| compound | symmetry | method | result |
|---|---|---|---|
| Eu2YO4Br | R-3m | r2SCAN, with faces that a learned potential relaxed and DFT didn't | formation energy of a 5 nm particle, from slabs that a learned potential relaxed and DFT didn't -3.015 eV per atom |
| As3 Eu2 Pd4 | I-4m2, no. 119 | r2SCAN | formation energy -0.9 eV per atom |